DFT results

Formula	Space group	System	Functional	Remark	Result
Bi3SbO2S4	Cm	-	DFT (r2SCAN)	-	theoretical energy band gap 1.64 eV
NpPd2Si2	I4/mmm	(100) surface, 4.0 Å film	DFT-PBEsol	not the ground state	vacuum work function 4.22 eV
Pd6CuGa5	P2/m	(001) surface, 18.4 Å film	hybrid DFT (HSE06)	-	vacuum work function 4.73 eV
Sn2S3Te	-	sheet	DFT (r2SCAN)	-	electron affinity (EA) 5.32 eV